{"formula": "Ag2InSbSe4", "sg": "I-4m2", "xc": "HSE06", "computed E_gap [eV]": 0.0}
{"formula": "HfCuSi", "sg": "Pnma", "xc": "MS-B86bl", "density of states within about 0.4 eV of the Fermi energy [states/eV per atom]": 0.406}